Computed values

vdW-DF-cx run on Ba2MoW5Se6 (Pm, No. 6) (remark: doubtful: it includes the strain energy of another functional's geometry) finished: ΔE_mix vs. P63/m BaMo3Se3 and P63/m BaW3Se3 = -0.912 meV atom⁻¹